Simulation summary

[r2SCAN] trigonal GaGeO3 (10-11) surface (No. 162): E_surf = 1.09 J m-2
[r²SCAN+rVV10] Sb3SiSe6 (R3), (10-14) surface: E_surf = 0.25 J m-2
[r2SCAN] orthorhombic Ni2Ru (001) surface (No. 71): E_surf = 2.33 J m-2
[r²SCAN+rVV10] kermesite (antimony oxysulfide) (No. 2), (30-2) slab: E_surf = 0.30 J m-2